{"compound": "monoclinic HfO2", "space_group": "P21/c", "system": "Y on Hf's site next to interstitial H, charge +1, spin 1/2, about C1 symmetry, nucleus: O with 2 Hf at 2.14 to 2.17 Å and 1 Y at 2.39 Å, with the most spin", "method": "PBEsol on HSE06 geometries", "a_iso(¹⁷O) [MHz]": -17.2, "¹⁷O anisotropic HFCC A_aniso (A∥ = A_iso + 2A_aniso) [MHz]": -69.0, "¹⁷O nuclear quadrupole coupling e²Qq/h [MHz]": -7.81, "integrated spin magnetization in the atom's Voronoi volume [electrons]": 0.474}